AgCu4 (C2/m) / HSE06 hybrid DFT / density of states within about 0.2 eV of the Fermi level 0.225 states/eV per atom
ZnRh$_2$Ba (R$\bar{3}$m) / HSEsol / density of states within about 0.2 eV of the Fermi level 0.328 states/eV per atom / mean Fermi velocity 5.148 10⁵ m/s